r2SCAN meta-GGA run on RhNiCs2S4 (P2/c) finished: smallest first-neighbour distance of cesium = 3.327 angstrom, largest Cs–ligand distance in the first coordination shell = 3.743 angstrom